When MnZn<sub>3</sub> [P6<sub>3</sub>/mmc] is calculated with r²SCAN, the net spin moment is 0.91 Bohr magnetons per atom.